Computed values

HSE06-D3(BJ)//r2SCAN+rVV10 with a CCSD(T) cluster correction run on α-cristobalite SiO2(101) with 4.9 single silanols per nm², reaction O-H* + Ge2H6 → O-GeH3* + GeH4 (first ligand exchange; GeH3 = germyl), 1.63 nm² cell (remark: not checked against measurements) finished: energy of adsorption of the unreacted species (exothermic taken as negative) = -0.42 eV, reaction energy with reactants and products at infinite separation = -0.13 eV, reaction energy from isolated reactants to adsorbed products (before desorption) = -0.39 eV, desorption energy of the gaseous byproduct = 0.27 eV
r2SCAN+rVV10 run on β-Si3N4(0001) with 6.0 NH2 and 6.0 NH per nm², reaction Si-N-H* + WF6 → Si-N-WF5* + HF (next cycle's ligand exchange; following N-H* + SiCl4 → N-SiCl3* + HCl and then N-SiCl3* + NH3 → N-SiCl2(NH2)* + HCl and then N-SiCl2(NH2)* + NH3 → N-SiCl(NH2)2* + HCl and then N-SiCl(NH2)2* + NH3 → N-Si(NH2)3* + HCl; the grafted Si is bonded to one NH of the surface), 1.50 nm² cell (remark: not checked against measurements) finished: energy of adsorption of the unreacted species (exothermic taken as negative) = -1.21 eV, reaction energy with reactants and products at infinite separation = 0.03 eV, reaction energy from isolated reactants to adsorbed products (before desorption) = -0.50 eV, desorption energy of the gaseous byproduct = 0.52 eV
rev-vdW-DF2//r2SCAN+rVV10 run on clean InP(111)A-2×2, reaction CCl4(g) → CCl3* + Cl* (dissociative adsorption; CCl3 goes to the P atom and Cl to the In atom) at two bonded surface atoms (bare In and bare P), 1.80 nm² cell (remark: not checked against measurements) finished: precursor-state adsorption energy before reaction (negative = bound) = -0.40 eV, energy of the product relative to the separated reactants = -0.95 eV
RPBE//r2SCAN+rVV10 run on five-coordinate site of ScF3(100), ligand transfer F* + SiHCl(CH3)2 → Cl* + SiHF(CH3)2, which hands Cl to a top Sc atom (originally bonded to 5 F), surface area of 1.62 nm² per cell (remark: not checked against measurements) finished: adsorption energy of the unreacted molecule (negative = exothermic) = 0.01 eV, ΔE (separated reactants → separated products) = -0.01 eV, reaction energy from the separated reactants to the adsorbed products, before desorption = 0.11 eV, desorption energy of the product molecule = -0.12 eV